Computed values

binary-encounter-Bethe (BEB) theory on G0W0 levels//ωB97X-D3(BJ) predicts that gaseous Mo(CO)3(PH3) (name: tricarbonyl(phosphine)molybdenum) (remark: not checked against measurements) has a 8 eV total electron ionisation (EI) cross-section of 0.182 Å², a 10 eV total electron ionisation (EI) cross-section of 1.35 Å², a 12 eV total electron ionisation (EI) cross-section of 2.47 Å², a 15 eV total electron ionisation (EI) cross-section of 4.34 Å², a 20 eV total electron ionisation (EI) cross-section of 8.82 Å² and a 30 eV total electron ionisation (EI) cross-section of 15.0 Å².